{"compound": "bare cubic TaN(100), distorted", "system": "S atom (bonded to 2 H, and to Ta of the surface) of intact adsorbed H2S, coverage 0.65 per nm²", "method": "r2SCAN ΔSCF on r2SCAN+rVV10 geometries", "remark": "not checked against measurements; the thin slab distorts; the surface is metastable, as it has a lower form; the slab is probably too thin, so it may be 0.4 eV off; at best metastable, as a reacted form is lower", "work-function-corrected S 2p3/2 binding energy shift vs. S with 2 bonded H neighbours in H2S vapour (Φ of the adsorbate-free surface added) [eV]": -2.43, "initial-state S 2p3/2 binding energy shift (vs. S bound to 2 H in gaseous H2S, work function of the adsorbate-free surface added) [eV]": 1.45, "final-state (FS) term of the S 2p3/2 CLS (ref. S bound to 2 H in H2S gas, adsorbate-free surface WF added) [eV]": -3.88}
{"compound": "the reaction CO* → C* + O* on Ni/Si-terminated NiSi(111) precovered with 8.6 CO per nm²", "system": "1.16 nm² cell", "method": "RPBE//rev-vdW-DF2", "remark": "the layer rearranges into a higher form than its reference, and a lower one may exist; the barrier may be far too high, as the path may not begin at the reactant's lowest pose; the surface itself rearranges", "intrinsic activation energy of the surface step, from the adsorbed reactant [eV]": 1.58}
{"compound": "SiO2(101) (α-cristobalite, OSiMe3: 2.4 nm⁻², OH: 2.4 nm⁻²)", "system": "Zr atom (in a molecule with no bond to the surface; bonded to 4 N) of intact adsorbed Zr(NEtMe)4, areal coverage of 0.61 per square nanometer", "method": "r2SCAN ΔSCF on r2SCAN+rVV10 geometries", "remark": "its lab check passed, but had no case like this; one of several forms of this termination; its calibration, in a metal, may not carry over; less sure for a transition metal in a compound", "binding energy Eb of the zirconium 3d5/2 level with respect to the vacuum level of the surface without adsorbates (calibrated to one measured line) [eV]": 184.55}
{"compound": "HCOOH* → CHOH* + O* on Ru(0001) already carrying 2.9 × 10¹⁴ CH2CHCH2/cm²", "system": "surface cell area 1.02 nm²", "method": "r2SCAN+rVV10//rev-vdW-DF2", "remark": "the same calculation in rev-vdW-DF2 missed its lab check on clean surfaces' barriers", "intrinsic activation energy of the surface step, from the adsorbed reactant [eV]": 0.70, "transition-state energy relative to that on the clean surface, both referenced to the gas phase [eV]": 0.20}
{"compound": "a-InZnO (In:Zn = 5:1)", "system": "O atom (bonded to 5 In at 2.12 to 2.62 Å), undefected host, quenched structure no. 4", "method": "HSE06 on r2SCAN geometries", "remark": "such values missed their lab check; a learned potential made the glass", "electric quadrupole coupling constant C_Q of the O-17 nucleus [MHz]": 3.90}
{"compound": "the reaction Rh(C2H4)2(acac)* → Rh(C2H4)2* + acac* on Rh(111) precovered with 5.1 C2H5 per nm²", "system": "1.57 nm² cell, acac: acetylacetonate", "method": "rev-vdW-DF2", "remark": "this method missed its lab check on clean surfaces' barriers; DFT didn't follow the whole path; it binds differently on the clean surface", "transition-state energy relative to that on the clean surface, both referenced to the gas phase [eV]": 4.02}
{"compound": "uncoated wurtzite-phase ZnO (10-10)", "system": "ordered monolayer of the phosphonic acid C2H7O3P (R-PO(OH)2 → RPO3H* + H*, R = ethyl, H* on a surface anion), surface density 2.98 molecules per nm², 1 in each cell", "method": "BEEF-vdW on rev-vdW-DF2 geometries", "remark": "not checked against measurements", "average reaction energy per adsorbate (uncoated surface and gas as reference, negative = favourable) [eV]": -3.06}
{"compound": "isolated Ir adatom on graphene under 1.5% biaxial tensile strain", "method": "r2SCAN+rVV10", "d_min(adatom–C) at the lowest-energy adsorption site [angstrom]": 2.06, "Δz from the clean surface's topmost atom, at the most stable binding site [angstrom]": 2.10, "q_Bader at the most stable adsorption site [e]": 0.12, "unsigned Hirshfeld spin moment of the adatom in its ground-state adsorption site [Bohr magnetons]": 1.02}